Computed values

wurtzite AlN doped with 8.33% Lu on the cation sites, (0001) film at -3% biaxial strain, one quasi-random Al44Lu4N48 cell, uniform polarization reversal through the layered hexagonal structure
functional: PBEsol
remark: not checked against measurements
switching barrier: 618.7 meV per formula unit
energy of the reversed state relative to the start, with the dopants left in place: 0.2 meV per formula unit
spontaneous polarization (half the charge switched along c): 142.8 μC/cm²

polar orthorhombic ZrO2 (space group 29) with cation-site Mg at 3.12% and compensating O vacancies on 1.56% of the O sublattice, (001) film at -1% biaxial strain, one quasi-random Zr31MgO63 cell, uniform polarization reversal with the polar and spacer layers swapping roles
functional: HSE06 on r2SCAN+rVV10 geometries
remark: not checked against measurements
switching barrier: 41.1 meV per formula unit

wurtzite GaN doped with 33.3% Sc on the cation sites, (0001) film at +3% biaxial strain, one quasi-random Ga32Sc16N48 cell, uniform polarization reversal through the layered hexagonal structure
functional: r2SCAN
remark: not checked against measurements
switching barrier: 184.2 meV per formula unit
energy of the reversed state relative to the start, with the dopants left in place: 0.8 meV per formula unit

polar orthorhombic Hf0.5Zr0.5O2 (space group 29) with cation-site Sc at 6.25% and compensating O vacancies on 1.56% of the O sublattice, (111) film at -1% biaxial strain, one quasi-random Hf15Zr15Sc2O63 cell, uniform polarization reversal with the polar and spacer layers swapping roles
functional: r2SCAN+rVV10
remark: not checked against measurements
switching barrier: 54.8 meV per formula unit
energy of the reversed state relative to the start, with the dopants left in place: 15.4 meV per formula unit
spontaneous polarization (half the charge switched along c): 52.8 μC/cm²
spontaneous polarization (normal to the film): 31.0 μC/cm²

Hf,C-codoped wurtzite AlN with 4.17% of the cation sites occupied by Hf and 4.17% of the anion sites by C, stress-free, one quasi-random Al46Hf2C2N46 cell, uniform polarization reversal through the layered hexagonal structure
functional: PBEsol
remark: not checked against measurements
switching barrier: 172.6 meV per formula unit
energy of the reversed state relative to the start, with the dopants left in place: 6.9 meV per formula unit
spontaneous polarization (half the charge switched along c): 128.4 μC/cm²

polar orthorhombic (Pca21) HfO2 with Mg on 3.12% of the cation sites and compensating vacancies on 1.56% of the O sites, (111) film at +1% biaxial strain, one quasi-random Hf31MgO63 cell, uniform polarization reversal through the tetragonal structure
functional: HSE06 on r2SCAN+rVV10 geometries
remark: not checked against measurements; the tetragonal structure is distorted
switching barrier: 60.7 meV per formula unit

polar orthorhombic ZrO2 (space group 29) with cation-site Fe at 6.25% and compensating O vacancies on 1.56% of the O sublattice, stress-free, one quasi-random Zr30Fe2O63 cell, uniform polarization reversal with the polar and spacer layers swapping roles
functional: r2SCAN
remark: not checked against measurements
switching barrier: 34.3 meV per formula unit
energy of the reversed state relative to the start, with the dopants left in place: 17.1 meV per formula unit
spontaneous polarization (half the charge switched along c): 45.3 μC/cm²

wurtzite ZnO doped with 50% Ca on the cation sites, stress-free, one quasi-random Zn24Ca24O48 cell, uniform polarization reversal through the layered hexagonal structure
functional: r2SCAN+rVV10
remark: not checked against measurements
switching barrier: 20.2 meV per formula unit
energy of the reversed state relative to the start, with the dopants left in place: 1.7 meV per formula unit
spontaneous polarization (half the charge switched along c): 34.7 μC/cm²